DFT results

When K₂B₁₀O₁₄(OH)₄·H₂O [P1̄] is calculated with r²SCAN, the number of electrons in occupied 2p states per O atom is 4.9 and the centroid of the occupied O 2p PDOS (E_VBM = 0) is -2.87 eV.
When AgZn₃ [Pmm2] is calculated with r²SCAN, the plasma energy ħω_p is 8.71 eV, the rms band velocity at the Fermi level is 14.4 ×10⁵ m/s, the ρ_0 × λ is 9.55 ×10⁻¹⁶ Ω m², the minimum plasma frequency is 8.55 eV, the maximum plasma energy ħω_p is 8.81 eV and the best-axis ρλ is 9.48 ×10⁻¹⁶ Ω m².
We ran r²SCAN on Pr2(C2O4)(HPO3)2·4H2O [P-1] and found that its bulk-to-shear modulus ratio is 2.02, its longitudinal sound velocity v_L is 4.64 km s⁻¹, its transverse wave speed c_T is 2.53 km s⁻¹, its average elastic wave velocity v_m is 2.83 km s⁻¹, its Debye temperature is 374 K and its κ_min is 1.1 W/(m·K).
We ran r2SCAN+rVV10 on LiPd₂S₃ [R3̄m] and found that its magnitude of the S quadrupole coupling constant is 5.89 MHz and its frequency of the uppermost S NQR line is 3.06 MHz.